First-principles data

Compound	Symmetry	Case	Method	Remark	Result
diamond cubic Si	Fd-3m	interstitial H next to interstitial O, charge +1, Cs symmetry, local vibrational mode: the 2nd highest of 4, shared by the defect's O and H	r2SCAN meta-GGA	-	harmonic wavenumber ν̃ 1091 cm^-1; harmonic vibrational frequency (64-site supercell, single k-point) 1124 cm^-1; ¹⁸O-labelled mode wavenumber in the harmonic approximation (label replacing the ¹⁶O of the defect) 1082 cm^-1
amorphous SiO2 surface model (OH coverage = 4.1 nm⁻²)	-	band of the O-H stretch of hydrogen-bonded OH bonded to Si (2 modes per cell) at the reacting site after the step O-H* + Si(nPr)(OMe)3 → O-Si(nPr)(OMe)2* + MeOH, 1.5 nm² per periodic cell	rev-vdW-DF2	such values missed their lab check in r2SCAN+rVV10; one small patch, and a learned potential made the glass; the product may have lower forms	intensity-weighted harmonic frequency ΣI_iω_i/ΣI_i 3299 cm^-1